DFT results

| formula | system | theory | remark | shortest interfacial Ta-Ti bond, adsorbate Ta to substrate Ti [Å] | shortest interfacial C-Ti bond, adsorbate C to substrate Ti [Å] | shortest interfacial N-Ti bond, adsorbate N to substrate Ti [Å] | shortest interfacial H-Ti bond, adsorbate H to substrate Ti [Å] | largest Ta-N bond length change, adsorbed minus free molecule [Å] | largest C-H bond length change, adsorbed minus free molecule [Å] |
|---|---|---|---|---|---|---|---|---|---|
| Ta(NMe2)5 adsorbed on bare Ti(0001) | coverage 0.84 per nm², intact | r²SCAN+rVV10 | partly dissociated, with a bond stretched by over 18%; may include a change of the slab's magnetic state; the slab's magnetism is unchecked; the slab's magnetism is probably much exaggerated; at best metastable, as a reacted form is lower in r2SCAN+rVV10 | 2.90 | 2.46 | 2.10 | 2.00 | 0.407 | 0.109 |